At the HSE06 hybrid DFT level, a (11-20) slab of Ba2SrAg intermetallic (space group #160) (9.0 Å thick film) (remark: doubtful: it includes the strain energy of another functional's geometry) shows a surface energy σ of 0.4 J/m2.
At the r2SCAN meta-GGA level, a (11-20) slab of Hg1 Se1 Te4 Zn4 (space group #160) (6.4 Å thick film) shows a calculated VBM–CBM gap of 1.9 eV.
At the optB88-vdW level, C2 Nb4 P1 Sn1 (space group #187) shows an electronic density of states near the Fermi level (within about 0.4 eV) of 0.433 states/eV per atom.
At the DFT (PBEsol) level, Y3Ga intermetallic (space group #65) shows a volume of 27 Å^3/atom.
At the r2SCAN meta-GGA level, Ir2Rh3Pt2 intermetallic (space group #12) shows a volumetric mass density of 17.99 g cm⁻³, an avg. NN distance r_NN of 2.694 angstrom, a lattice parameter a of 8.619 angstrom, a b-axis length of 3.850 angstrom, a c lattice constant of 6.088 angstrom and a ∠(a, c) of the conventional cell of 98.23 °.
According to DFT (PBEsol), a (10-10) slab of LaScPd2Ga2 intermetallic (space group #164) (15.4 Å thick film) has an E_vac − E_F of 4.4 eV.
At the AM05 level, Pb substituting for Ga in Sr3Ga3Si2SbO14 (space group P321) (1 in 6) shows a calculated largest gap near E_F of 1.858 eV and a calculated highest occupied to lowest unoccupied eigenvalue gap of 0.152 eV.
According to DFT (PBEsol), a (11-20) slab of C3 N1 Nb2 Ti2 (space group #166) (6.2 Å thick film) has a calculated VBM–CBM gap of 0.0 eV.
According to SCAN, Bi3 Sb1 Sn3 (space group #2) (remark: doubtful: it includes the strain energy of another functional's geometry) has a formation enthalpy of 0.1 eV atom⁻¹.
According to optB88-vdW, a neutral H interstitial in Ge3 Nb8 Si3 Ti2 (space group #1) (vs. pure elements, 32 atoms/cell) (remark: doubtful: it includes the strain energy of another functional's geometry) has a formation energy of -0.2 eV.
According to r2SCAN meta-GGA, a neutral Fe monovacancy (next to 2 Fe, 8 Ni and 2 Pt) in Fe3PtNi4 intermetallic (space group #139) (simulation box of 32 atoms) has an average outward breathing displacement of the defect's nearest neighbours of -0.027 angstrom and a greatest distance moved by any host atom of 0.144 angstrom.
According to HSE12s+SOC, a (100) slab of barium calcium zinc phosphide BaCaZnP2 (space group #36) (6.3 Å thick film) has an E_vac − E_CBM of 2.6 eV.
At the r2SCAN+D3(BJ) level, P incorporated on the Se sublattice (site 2 of 4) in Mo4 S6 Se4 Ta1 (space group #8) (substitution level 1/8) shows a lattice parameter a of 12.39 angstrom, a b-axis length of 3.266 angstrom, a c lattice constant of 14.66 angstrom, a mean dopant–neighbour distance over the 3 closest atoms of 2.401 angstrom and a lattice volume change on a per-atom basis of -1.192 %.
According to rVV10, InAg6Ga intermetallic (space group #123) has an electronic density of states near the Fermi level (within about 0.4 eV) of 0.325 states/eV per atom.
According to DFT (PBEsol), a thin (010)-oriented layer of Ca2PdAu intermetallic (around 9 Å in thickness, indices relative to the ordered structure's axes, outermost Au exchanged for Zn) has an avg. NN distance r_NN of 2.751 angstrom, a thickness between the outermost atoms of 6.762 angstrom and a nearest-neighbour separation between a substitutional atom and the host film of 2.598 angstrom.
At the PET-OMat-S+D3(BJ) (machine-learned potential) level, a (010) slab of Bi4 S5 Se1 (space group #12) (6.1 Å thick film) shows a surface energy σ of 0.5 J/m2.
At the HSE12s level, a (11-20) slab of zirconium tungsten carbide Zr2W2C3 (space group #166) (7.8 Å thick film) shows a calculated VBM–CBM gap of 0.0 eV.
At the HSE06 hybrid DFT level, Ag1 Au1 Sn1 Te4 Ti1 (space group #5) shows a calculated VBM–CBM gap of 0.5 eV.
According to r2SCAN+rVV10, Bi2 Ge1 S4 (space group #166) has a formation enthalpy of -0.4 eV atom⁻¹.
According to HSE06 hybrid DFT, the (100) surface of Y4Ru3Ni (space group I4/mmm) (9.5 Å film) has an E_vac − E_F of 3.4 eV.
At the PBEsol+DMFT level, the calcium copper oxide CaCu2O3 (space group #59) shows a largest screened d-shell local moment in the paramagnetic phase of 0.820 μB and a largest instantaneous d-electron local moment of 0.929 μB.
At the MS-PBEl level, S substituting for P (4-fold site) in RbZn4P3 (space group R-3m) (1 in 12) (remark: doubtful: it includes the strain energy of another functional's geometry) shows a substitution energy of -0.6 eV.
According to DFT (PBEsol), the barium strontium indium arsenide Ba2SrIn2As4 (space group #12) has a volume of 29 Å^3/atom.
At the r2SCAN meta-GGA level, a (110) slab of niobium chromium ruthenium nitride Nb2CrRuN2 (space group #99) (8.5 Å thick film) shows an electronic density of states near the Fermi level (within about 0.2 eV) of 0.715 states/eV per atom.
At the HSE06 hybrid DFT level, the (110) surface of RuNi2Ga3 (space group P4/mmm) (8.5 Å film) (remark: doubtful: it includes the strain energy of another functional's geometry) shows a surface energy σ of 1.5 J/m2.
According to r2SCAN meta-GGA, Pb incorporated on the In sublattice in Mg3In intermetallic (space group #194) (substitution level 1/12) (remark: doubtful) has a substitution energy of 0.1 eV.
According to PET-MAD-S 1.6 (machine-learned potential), Sb incorporated on the As sublattice in As1 Sc4 Se3 (space group #139) (substitution level 1/4) has a substitution energy of 1.3 eV.
According to PET-OMat-S (machine-learned potential), a (010) slab of VCr2 intermetallic (space group #63) (18.2 Å thick film) has a surface energy σ of 3.0 J/m2.
At the HSE06 hybrid DFT level, Li2ZnGeS4 (space group Pc) shows a calculated largest gap near E_F of 3.920 eV and a calculated highest occupied to lowest unoccupied eigenvalue gap of 3.920 eV. Experiment gives it a band gap of 3.49 eV (β, monoclinic).
According to HSE06 hybrid DFT, Cd incorporated on the Pb sublattice (site 1 of 4) in Pb4 S6 Se1 Sn3 (space group #8) (substitution level 1/12) has a substitution energy of -0.1 eV.
At the HSE06 hybrid DFT level, the indium aluminum phosphide In7AlP8 (space group #42) shows a formation enthalpy of -0.4 eV atom⁻¹.
At the rVV10 level, Bi2Te3-type In2Te3 (space group #166) shows an electronic density of states near the Fermi level (within about 0.4 eV) of 0.404 states/eV per atom.